{"formula": "WSiAs", "sg": "P4/nmm", "xc": "PBE", "bulk modulus [GPa]": 167}
{"formula": "Co₅Pt₃Ni₂", "sg": "P4/mmm, No. 123", "xc": "PET-OMat-S (machine-learned potential)", "bulk modulus [GPa]": 122}
{"formula": "TaNb3Sb4", "sg": "Fdd2", "xc": "MACE-MPA-0+D3(BJ) (machine-learned potential)", "bulk modulus [GPa]": 167}
{"formula": "Gd₂Au₂GaBi", "sg": "P6̄m2, No. 187", "xc": "PET-OMat-S (machine-learned potential)", "bulk modulus [GPa]": 62}
{"formula": "Cs4HfTiCl12", "sg": "R-3m", "xc": "PET-OMat-S (machine-learned potential)", "bulk modulus [GPa]": 8}
{"formula": "In₂Ga₂Se₃Te", "sg": "P3m1, No. 156", "xc": "PBE+D3(BJ)", "bulk modulus [GPa]": 28}
{"formula": "LiIn₃As₂Se₂", "sg": "P4̄m2, No. 115", "xc": "PBEsol", "bulk modulus [GPa]": 42}
{"formula": "HgZn₄S₅", "sg": "R3m, No. 160", "xc": "Stillinger-Weber (force field)", "bulk modulus [GPa]": 80}
{"formula": "Li₂TaSbO₆", "sg": "P4/m, No. 83", "xc": "PET-OMat-S (machine-learned potential)", "bulk modulus [GPa]": 151}
{"formula": "fcc Ag", "experiment": "bulk modulus 101 GPa", "xc": "PBEsol", "bulk modulus [GPa]": 120}
{"formula": "InAlAsBi", "sg": "Pmm2", "case": "on the lattice of InAlAsSb", "xc": "PBEsol", "bulk modulus [GPa]": 60}
{"formula": "CdHgCl₄", "sg": "C2/m, No. 12", "xc": "r2SCAN+D3(BJ)", "bulk modulus [GPa]": 22}